Computed values

Crystal; Symmetry; Case; Theory; Remark; Result
SnS with 50% SnSe, doped with 10^19.04 cm⁻³ Tl, grown at 300 °C with anion share 1; -; -; VASP (PBEsol); in holes, at the solubility limit; log10 of the doping limit in cm⁻³ 20.49
gallium monochloride; C2/m; (001) surface; r2SCAN+rVV10; -; "electron affinity χ from a semilocal functional 4.11 eV; ionization potential (semilocal DFT) 4.82 eV"
EuK2Pt2; P-3m1; -; GGA-PBE; -; E_form -0.29 eV/atom
F6KSrY; P-6; -; r²SCAN; -; E_form -4.09 eV/atom
Si: silicon with 2 C and 2 O added, structure 5f6434; -; -; r²SCAN; -; net change in energy since the start -3.00 eV
GdP2Ru2; I4/mmm; -; r²SCAN; -; average volume per atom 15.8 Å3/atom
B2Ir3La; P6/mmm; -; r²SCAN; -; "density 14.68 g cm⁻³; signed distance to the hull of all other phases (positive above) 41 meV atom⁻¹; cohesive energy 6.97 eV/atom; DOS(E_F) 0.33 per eV per atom"
Th5O8Te2; I4/mmm; -; GGA-PBEsol; -; magnetization M 0.00 μB/atom